RPBE predicts that 1T-TiTe2 (remark: it relaxed far from the starting structure) has a lattice parameter a of 3.811 Å and a lattice parameter c of 9.180 Å. As measured, it has a = 3.77, c = 6.49 Å (hexagonal).
LAK gives ScAg2 (I4/mmm) a lattice parameter a of 3.601 Å and a lattice parameter c of 9.223 Å. When it is measured, a = 3.519, c = 8.992 Å (MoSi2 type).